Simulation summary

alpha-zirconium, (11-21) surface / r2SCAN meta-GGA / work function: 3.3 eV [experiment: Zr (P63/mmc): work function 4 eV]